DFT results

(110) monoclinic niobium diarsenide surface (C2/m, no. 12), 12.4 Å film by DFT (PBE) -> work function 4.97 eV
orthorhombic In₅NP₃As (Imm2, no. 44) by DFT (PBEsol) (remark: without LO-TO splitting) -> highest zone-center phonon frequency 389 cm⁻¹
cubic Si₂GeN₄ (Fd3̄m, no. 227) by HSE06@PBE -> calculated band gap 4.64 eV
orthorhombic ordered GeTe₀.₅Se₀.₅ (Pmc2₁, no. 26), two-dimensional crystal, 2 layers by GLLB-SC (remark: doubtful: the cells may differ in a second way, such as a distortion that only some of them made, so their differences needn't come from the stated change) -> hole mass (harmonic mean over directions) 0.216 m_e
GaAlSb2 (R3m) by DFT (PBE) -> calculated band gap 0.17 eV
(112̄0) rhombohedral PtNi surface (R3̄m, no. 166), 5.4 Å film by DFT (PBEsol) -> net magnetic moment 0.58 μB per atom
trigonal Nb₂TaHf₃N₆ (P3m1, no. 156), neutral Hf vacancy defect (site 3 of 3), 48-atom cell by DFT-LDA -> density of states within about 0.4 eV of the Fermi level 0.234 states/eV per atom
trigonal ordered In₀.₇₅Ga₀.₂₅N (P3m1, no. 156), neutral In vacancy defect (site 1 of 3), 32-atom cell, from the pure elements by DFT (PBEsol) -> formation energy 6.39 eV